First-principles data

DFT-r2SCAN gives a magnesium substitutional on zinc neighboring a fluorine interstitial (Mg_Zn–Fᵢ) in indium gallium zinc oxide (InGaZnO₄) (P2/m, #10) (cation-ordered cell, M = 2 μB at charge +1, M = 1 μB at charge 0, metastable structure in charge state 0) (remark: the same atoms are lower as another defect; the spin is unsure; one charge would lose its carrier to a band) a configuration coordinate displacement ΔQ for the +1/0 transition of 3.95 amu^½ Å and a max. atomic displacement, +1/0 of 0.36 angstrom. DFT-r2SCAN predicts that the silicon self-interstitial (Siᵢ) in zinc-blende carborundum (spin-polarized, total moment 1 μB at charge state +1 and 0 μB at charge state 0) (remark: one charge is never the lowest (negative U)) has a configuration coordinate displacement ΔQ for the +1/0 transition of 0.66 amu^½ Å and a max. atomic displacement, +1/0 of 0.05 angstrom. DFT-HSE06 gives a substitutional bismuth dopant neighboring a substitutional phosphorus dopant (Bi_Ge–P_Ge) in diamond-cubic germanium (spin-polarized, total moment 1 μB at charge state +1 and 0 μB at charge state 0) (remark: one charge is never the lowest (negative U); it has rearranged away from the named sites) a configuration coordinate displacement ΔQ for the +1/0 transition of 6.85 amu^½ Å and a max. atomic displacement, +1/0 of 0.81 angstrom. DFT-r2SCAN gives a vacancy of O next to interstitial H in HfZrO4 (Pc) (on the O site with 1 Hf + 2 Zr neighbours at a mean 2.11 Å, net spin 0 μB at charge -1 and 1 μB at charge -2, in a metastable form at charge -1) a configuration coordinate displacement ΔQ for the -1/-2 transition of 2.97 amu^½ Å and a max. atomic displacement, -1/-2 of 0.22 angstrom.